{"compound": "amorphous Ga-Zn oxide (Ga:Zn = 1:5)", "system": "O atom (neighbours Zn at 1.88 Å (which has 4 O), Zn at 1.95 Å (4 O), Zn at 1.99 Å (4 O), Zn at 2.02 Å (4 O); 2.68 Å from the defect) at an O vacancy with one H 2.3 Å away (charge -1; as H on metal; the missing O was bonded to 2 Ga and 1 Zn; the metals nearest to the vacant site are Ga at 1.6 Å, Ga at 1.8 Å, Zn at 2.5 Å, Zn at 2.9 Å and Zn at 3.3 Å)", "method": "r2SCAN meta-GGA", "remark": "such values missed their lab check; a learned potential made the glass; metals trap two of the electrons, and in HSE06 such forms are almost never as stable as charge +1", "quadrupole coupling C_Q of ¹⁷O [MHz]": 2.34, "field-gradient asymmetry η": 0.52}
{"compound": "amorphous oxide with a metal composition of In:Ga:Zn = 2:3:1", "system": "O atom (bonded to 1 In and 2 Ga at 1.82 to 2.18 Å), defect-free, melt-quenched sample 6", "method": "LAK on r2SCAN geometries", "remark": "such values missed their lab check; a learned potential made the glass", "quadrupole coupling C_Q of ¹⁷O [MHz]": 3.49}